Simulation summary

Co4PdPt3 [Cm], +0.75% shear strain between [100] and [010] / SOGGA / magnetization M 1.1 μB per atom
cubic TiTa₄Mo [F4̄3m] / PBEsol / B_0 188 GPa